The scandium-hydrogen pair (Sc_Hf–H_i) in ordered Hf0.5Zr0.5O2 (Pc) (polar orthorhombic phase, Hf and Zr in alternate (001) planes, charge -1, spin 1/2, about C1 symmetry, nucleus: Sc with 7 O at 2.10 to 2.32 Å and 1 H at 2.36 Å, part of the defect, 3.77 Å from the atom with the most spin) was studied in HSE06 hybrid DFT (remark: transition-metal guests' couplings missed their lab check; this charge is never the stable one), where its weakest principal component of the scandium-45 hyperfine interaction equals -2.42 MHz, its intermediate-magnitude principal value of the ⁴⁵Sc hyperfine tensor equals -3.28 MHz, its largest-magnitude principal value of the ⁴⁵Sc hyperfine tensor equals -4.30 MHz and its core spin-polarisation part of the isotropic HFCC of scandium-45 equals -0.97 MHz.
A Zn atom (bonded to 5 O; 3.51 Å from the defect) at interstitial H (charge -1; as a hydroxyl; nearest metals Zn at 2.5 Å, Zn at 2.7 Å, In at 2.8 Å, In at 2.8 Å and In at 3.0 Å) in amorphous indium zinc oxide with an atomic In:Zn ratio of 1:1 was studied in r2SCAN meta-GGA (remark: such values missed their lab check; a learned potential made the glass; it may ionize in a larger cell; metals trap two of the electrons, and in HSE06 such forms are almost never as stable as charge +1), where its ⁶⁷Zn NMR quadrupolar coupling parameter C_Q equals 21.7 MHz and its quadrupole asymmetry parameter η equals 0.64.
Within a mean-field microkinetic model on r²SCAN+rVV10//rev-vdW-DF2 (worse than guessing on published processes), thermal ALD of Ni2Al3 on Al-terminated Ni2Al3(10-11) from Ni(CO)4, then AlI3, then H2 (doses: 10 Pa for 2 s then 100 Pa for 10 s then 100 Pa for 10 s, with 5 s purges) (remark: this model missed its lab check; growth from the precursor alone may be false; the model has no sink for the precursor's carbon, so any that stays limits growth; unlimited, CVD-like growth from an endless supply of gas, off the film's composition, with solid C favoured; not yet steady) is found to have a net growth per cycle (GPC) of Al at 200 °C of 0.00 atoms/nm², a net growth per cycle (GPC) of Ni at 200 °C of 5.7 atoms/nm², a net growth per cycle (GPC) of Al at 300 °C of 0.00 atoms/nm² and a net growth per cycle (GPC) of Ni at 300 °C of 460 atoms/nm².
gaseous ZnMe(NEtMe) (name: (ethylmethylamido)(methyl)zinc) was studied in G0W0@ωB97X-D3(BJ)//ωB97X-D3(BJ), where its EB of occupied level 1 (numbered from the HOMO, degenerate levels grouped) equals 7.7 eV.
The band of the antisymmetric C-H stretch of CH3 bonded to C (2 modes per cell) at the reacting site before the step O-H* + O-Si(nPr)Cl2* → (O)2Si(nPr)Cl* + HCl (earlier: Si(nPr)Cl3 binds at O-H and loses Cl as HCl) on SiO2 (amorphous, surface OH: 4.1 nm⁻²) (lateral cell size 1.5 nm²) was studied in DFT (PBEsol) (remark: not checked against measurements; one small patch, and a learned potential made the glass; rough, from few k-points), where its infrared band strength per cell, summed over the two in-plane axes equals 26 km/mol.
Within DD-PBE0 on HSE06 geometries, the magnesium-magnesium pair (Mg_Ga–Mg_Ga) in beta-Ga2O3 (C2/m) (charge 0, spin 1, on the Ga site with 4 O at a mean 1.84 Å and the Ga site with 6 O at a mean 2.00 Å, about C1 symmetry, nucleus: O with 2 Ga at 1.90 to 2.05 Å and 1 Mg at 1.99 Å, 3.17 Å from the atom with the most spin) is found to have an a_iso(¹⁷O) of -33.9 MHz, a ¹⁷O dipolar hyperfine coupling T (A∥ = a_iso + 2T) of -55.6 MHz, an eQV_zz/h at the ¹⁷O nucleus of -10.3 MHz and a ∫(ρ↑ − ρ↓) dV over the atom's Voronoi cell of 0.713 electrons.
The ligand transfer F* + SiCl4 → Cl* + SiFCl3, which hands Cl to a top In atom (originally bonded to 6 F; already with 1 Cl in place of as many F) on InF3(01-12) (1.17 nm² cell) was studied in rev-vdW-DF2//r²SCAN+rVV10 (remark: r2SCAN+rVV10 missed its lab check on barriers; a lower path may exist; other bonds change too), where its activation energy of the reverse reaction, measured from the adsorbed products equals 1.07 eV.
gaseous MoMeCl2 (name: dichloro(methyl)molybdenum) was studied in binary-encounter-Bethe (BEB) theory on G0W0 levels//ωB97X-D3(BJ) (remark: not checked against measurements), where its ⟨σ_ion v⟩ for Maxwellian electrons at kT_e = 2 eV equals 4.9e-16 m³/s, its ⟨σ_ion v⟩ for Maxwellian electrons at kT_e = 3 eV equals 3.8e-15 m³/s, its ⟨σ_ion v⟩ for Maxwellian electrons at kT_e = 5 eV equals 2.4e-14 m³/s and its ⟨σ_ion v⟩ for Maxwellian electrons at kT_e = 10 eV equals 1.2e-13 m³/s.
Within DFT-LDA, ZrO2 (polar orthorhombic Pca2₁) doped with Tb on 12.5% of the cation sublattice and charge-balanced by vacancies on 3.12% of O sites (zero pressure, one Zr28Tb4O62 SQS) (remark: not checked against measurements; a more distorted form of the stress-free polar phase is lower) is found to have a ⟨ε∞⟩ of 5.30.
the reaction cyclo[C(CH3)N(CH3)SiHN(CH3)]* → cyclo[C(CH3)N(CH3)SiN(CH3)]* + H* on Ni/Si-terminated NiSi(010) (axes b < a < c) was studied in RPBE//rev-vdW-DF2, where its activation barrier relative to the adsorbed reactant equals 0.80 eV.
Mn_4 on TiN(111):O, with O in all sites of the next N layer (energetically best arrangement flat on the substrate) was studied in r²SCAN+rVV10 (remark: an idealized termination), where its shortest Mn-Mn distance in the cluster equals 2.93 Å, its shortest adsorbate–O(surface) distance equals 2.08 Å, its net Bader charge of the cluster equals 3.62 e, its cluster net spin magnetic moment from Hirshfeld analysis equals 0.6 Bohr magnetons and its metal–support adhesion energy of the whole cluster, with the free cluster held in its adsorbed shape (positive if bound) equals 7.65 eV.
The band of the symmetric W-F stretch of F bonded to W (one mode per cell) at the reacting site after the step O-H* + WF6 → O-WF5* + HF on hydroxylated (-111) face of monoclinic-phase HfO2 with singly coordinated OH at 2.3 nm⁻² and bridging OH at 2.3 nm⁻² (lateral cell size 1.3 nm²) was studied in r²SCAN+rVV10 (remark: not checked against measurements; other bonds also changed, which the equation doesn't show; the product may have lower forms), where its IR band intensity per simulation cell (electric field along the surface normal) equals 23 km/mol.
Within r2SCAN meta-GGA, the carbon-germanium pair (C_Si–Ge_Si) in β-Si3N4 (μ_tot(q = -2) = 0 μB, μ_tot(q = -3) = 1 μB, q = -2 in a metastable atomic configuration) (remark: one charge is never the lowest (negative U); such energies were too low in their lab check) is found to have a vertical optical transition energy for electron ionization at q = -3 of 1.94 eV and a vertical optical emission energy, defect to valence band, charge -3 before capture of 3.05 eV.
the reaction SiHCl3* → SiCl3* + H* on Si-terminated NbSi2(10-12) precovered with 6.5 Br per nm² (1.53 nm² cell) was studied in rev-vdW-DF2 (remark: this method missed its lab check on clean surfaces' barriers; the barrier may be too high, as the path starts above the reactants' lowest state; the surface itself rearranges; the layer rearranges into a higher form than its reference, and a lower one may exist; the clean surface's value is doubtful), where its ΔETS relative to the clean surface (gas-phase reference for both) equals 1.24 eV.
A surface O atom (bonded to 5 La; 3.3 Å below the adsorbate-free surface's top heavy atom) beside the adsorbed product of the step O-Zr(NEtMe)3* + H2O → O-Zr(NEtMe)2(OH)* + HNEtMe (earlier: Zr(NEtMe)4 binds at O-H and loses NEtMe as HNEtMe) on hydroxyl-terminated hexagonal La2O3(0001) with a surface OH density of 10.0 nm⁻² (θ = 0.83 nm⁻²) was studied in HSE06 ΔSCF on r²SCAN+rVV10 geometries (remark: its lab check passed, but had no case like this; one of several forms of this termination; the surface is metastable, as it has a lower form; the substrate's O line converged slowly; the product may have lower forms; a little less sure, as it converged slowly), where its oxygen 1s core-electron binding energy shift (ΔCEBE) from the same level in the substrate equals -0.44 eV.
Within PBEsol ΔSCF on r²SCAN+rVV10 geometries, a C atom (in C2H5; bonded to 2 H and C, and to Ge of the surface) of reacted ZnEt2 (split into C2H5ClZn (with Cl from the slab, on Cl) and C2H5 (on Ge)) on Si0.5Ge0.5(100)-(2×1):Cl with one Cl per dimer atom (θ = 0.82 nm⁻²) (remark: its lab check passed, but had no case like this; one random arrangement of the alloy; other products may be lower) is found to have a C 1s binding energy (referenced to the vacuum level of the adsorbate-free surface, calibrated to one measured line) of 289.49 eV.
Within harmonic transition-state theory on r²SCAN+rVV10//rev-vdW-DF2, the step TaBr5* + Al* → TaBr4* + AlBr* on Al-terminated Al3Ta(110) at a pre-existing Al coverage of 17.2 per nm² (simulation cell of 1.4 nm² in the surface plane) (remark: the same calculation in rev-vdW-DF2 missed its lab check on clean surfaces' barriers; the saddle has no imaginary mode on a rigid slab; may be too fast, as any rise to the separated fragments isn't counted) is found to have a base-10 logarithm of the per-site forward rate constant in s⁻¹ at 200 °C and unit coverages of 11.3, a base-10 logarithm of the per-site forward rate constant in s⁻¹ at 300 °C and unit coverages of 11.4 and a base-10 logarithm of the per-site forward rate constant in s⁻¹ at 400 °C and unit coverages of 11.5.
Within HSE06 hybrid DFT, a platinum substitutional on tantalum in ferroelectric TaLiO3 is found to have a Pt–O nearest-neighbour bond length for charge +3 of 1.92 Å, a platinum displacement from the lattice site in the +3 charge state of 0.13 Å, a Pt–O nearest-neighbour bond length for charge +2 of 1.92 Å, a platinum displacement from the lattice site in the +2 charge state of 0.13 Å, a Pt–O nearest-neighbour bond length for charge +1 of 1.90 Å and a platinum displacement from the lattice site in the +1 charge state of 0.10 Å.
An N atom (bonded to 1 N at 1.26 Å and 2 Ga at 2.01 to 2.11 Å; 1.6 Å from the defect's centre; 4.6 Å into the GaN from the interface at the Ga face (0001) of GaN) at a Ga vacancy (charge +3; 6.1 Å into the GaN from the interface at the Ga face (0001) of GaN) in a stack of Al2O3/GaN(0001) was studied in PBEsol ΔSCF on HSE06 geometries (remark: atoms' shifts narrowly missed their lab check; one small model of the interface; the glass has partly ordered; atoms move off their sites), where its N 1s BE shift (reference: mean line position inside defect-free GaN) equals 2.46 eV, its initial-state component of the N 1s binding-energy shift, referenced to the average peak position inside the pristine GaN equals 2.73 eV and its final-state contribution to the N 1s binding-energy shift relative to the mean line inside defect-free GaN equals -0.27 eV.
Within r²SCAN on HSE06 geometries, the fluorine-zirconium pair (F_O–Zr_Al) in alpha-Al2O3 (R-3c) (charge +1, spin 1/2, about C1 symmetry, nucleus: O with 3 Al at 1.84 to 1.95 Å and 1 Zr at 2.08 Å, 2.08 Å from the atom with the most spin) (remark: in a test radical the isotropic part was over 25% off the all-electron value) is found to have an a_iso(¹⁷O) of -4.47 MHz and a ¹⁷O dipolar hyperfine coupling T (A∥ = a_iso + 2T) of -4.44 MHz.
a Pca2_1 ZrO2 (111) slab in vacuum (6 cation layers) (polar axis c, with 1 × (OH⁻ added on the positive face and H⁺ added on the negative face), doped with 1 Si for Zr per 46 Å² cell, dopants in the outermost cation layer at the polarization's negative face) was studied in LDA on r²SCAN+rVV10 geometries (remark: the same calculation in r2SCAN+rVV10 missed its lab check; includes a lasting rearrangement of the host), where its ΔE_seg of Si from the film centre (favourable if < 0) equals -1.465 eV per Si.
Within r2SCAN meta-GGA, a fluorine interstitial in HfB2 (P6/mmm) (at 1 bar F2, assuming no compound formation) (remark: not checked against measurements) is found to have a base-10 logarithm of the solid solubility of fluorine at 100 °C in atoms per matrix atom of -47.2, a base-10 logarithm of the solid solubility of fluorine at 400 °C in atoms per matrix atom of -28.3 and a base-10 logarithm of the solid solubility of fluorine at 800 °C in atoms per matrix atom of -19.6.
Within HSE06 hybrid DFT, a beryllium substitutional on cadmium in cubic CdTe is found to have an only stable charge state of 0.00 e.
Within r2SCAN meta-GGA, the Al_Cu–Mo_Cu defect pair in Cu (Fm-3m) (108-site supercell, pair separation 3.54 Å, lattice-site separation 3.57 Å, 4 common host neighbors) (remark: this method missed its lab check on indium's pairs in Cu and Ag; may not be converged with the k-mesh) is found to have a binding energy of the complex (positive if association is favoured) of 0.049 eV.
A boron substitutional on germanium in hexagonal GeO2 (spin state with total moment 1 μB for defect charge 0 and 0 μB for defect charge -1) was studied in HSE06 + one-dimensional multiphonon theory (remark: the carrier changes its orbital on the way; one vibration describes it poorly; such values missed their lab check badly, and real capture can be far faster), where its electron capture cross section by direct multiphonon emission at 300 K for the defect in charge state 0 equals 9.3e-22 cm², its electron capture cross section by direct multiphonon emission at 150 K for the defect in charge state 0 equals 1.7e-22 cm², its electron capture cross section by direct multiphonon emission at 450 K for the defect in charge state 0 equals 4.7e-21 cm², its direct multiphonon rate coefficient for electron capture at T = 300 K into the defect with initial charge q = 0 equals 1.7e-14 cm³/s and its Eσ for electron capture near 300 K, initial charge state q = 0 equals 0.09 eV.
Within transition-state theory on HSE06-D3(BJ)//r²SCAN+rVV10, the ligand transfer O* + SOBr2 → O-SOBr* + Br*, which hands Br to a top Mo atom (originally bonded to 6 O) on clean α-MoO3(010) (lateral cell area of 1.29 nm²) (remark: not checked against measurements; a higher saddle may lie on the way; a lower path may exist; the slab may be too thin) is found to have a log10 of the pseudo-first-order rate constant in s⁻¹ per free site, from the gas at 1 Torr and 150 °C of -15.3, a log10 of the pseudo-first-order rate constant in s⁻¹ per free site, from the gas at 1 Torr and 250 °C of -12.4, a log10 of the pseudo-first-order rate constant in s⁻¹ per free site, from the gas at 1 Torr and 350 °C of -10.4, a log10 of the surface reaction rate constant in s⁻¹ at 150 °C, from the adsorbed state of -7.5, a log10 of the surface reaction rate constant in s⁻¹ at 250 °C, from the adsorbed state of -3.8 and a log10 of the surface reaction rate constant in s⁻¹ at 350 °C, from the adsorbed state of -1.3.
Within harmonic transition-state theory on RPBE//rev-vdW-DF2, the forward step from cyclo[CCCH2CHCHCHCHCH2]* to cyclo[CCCH2CHCHCHCHCH]* + H* on the Al/Cu-terminated (101) surface of θ-CuAl2 is found to have a base-10 logarithm of the forward reaction rate constant in s⁻¹ at 200 °C of 3.9, a base-10 logarithm of the forward reaction rate constant in s⁻¹ at 300 °C of 5.7, a base-10 logarithm of the forward reaction rate constant in s⁻¹ at 400 °C of 6.9 and a common logarithm of the rate constant of the back reaction in s⁻¹ per site, at 300 °C and unit coverages of 0.9.
Within rev-vdW-DF2, the reaction HI* → H* + I* on Al-terminated D023-ZrAl3(110) is found to have a TS I···H distance (bond cleavage) of 1.78 Å, a magnitude of the imaginary frequency at the transition state in the rigid-slab approximation of 12 cm⁻¹, a net charge on the adsorbate at the saddle point (Bader partitioning) of -0.30 e and a ZPE difference between transition state and initial state of -0.01 eV.
The fluorine-tin pair (F_N–Sn_Ga) in α-GaN (minimum-energy configuration at every charge state) was studied in HSE06 hybrid DFT (remark: the pair may not be bound; its two charges lie on unlike sites or axes; not checked against measurements), where its transition level (+1/+3) above Ev equals 1.27 eV, its dε(+3/+1)/dP, referenced to the VBM equals -12 meV/GPa and its pressure coefficient of the (+3/+1) transition level relative to the conduction band, as depth below the CBM equals 50 meV/GPa.
Within RPBE on r²SCAN+rVV10 geometries, a shorted capacitor of polar (Pca21) Hf0.5Zr0.5O2 (001) between Ti-ended TiN(111) electrodes (8 cation planes thick, ordered alloy, rock-salt TiN strained to fit the film, abrupt single-domain model, polarization counted from cubic fluorite, with Al in place of the metal of the electrode's first plane at its top interface, polarized toward the top interface) (remark: the same calculation in HSE06 missed its lab check; electrons in the film probably pin an interface's barrier; the film became distorted at an interface) is found to have a Schottky barrier for electrons ΦBn (P away from the contact) of 0.87 eV, an electron SBH at the interface on the head side of the polarization vector of 0.22 eV, a depth of the valence-band maximum below the electrode Fermi level (P away from the interface) of 3.28 eV and a hole Schottky barrier height with polarization pointing toward the interface of 3.93 eV.
adsorbed SiHBr on Si-terminated Mo5Si3(110) was studied in r²SCAN+rVV10//rev-vdW-DF2 (remark: the same calculation in rev-vdW-DF2 missed its lab check), where its formation energy (gas-phase references: SiH4, HBr, H2) equals -1.87 eV.
Within r²SCAN+rVV10, a bilayer of MoSiGeN4 (N-Si-N-Mo-N-Ge-N from the bottom) on WSi2N4 in AbBcBbA BaAcAaB stacking (sites lettered from the bottom, anions in capitals, strained to a common lattice) (remark: not checked against measurements) is found to have a vdW gap d_vdW (atomic plane to atomic plane) of 2.884 Å, a change in electrostatic potential from the bottom vacuum to the top vacuum of -578.2 mV, a rigid-layer shear mode frequency of 22.8 cm⁻¹, an interlayer breathing frequency ωLB in the rigid-layer model of 31.6 cm⁻¹ and a transferred electron density Δn (bottom layer → top layer) of 0.03 ×10¹² cm⁻².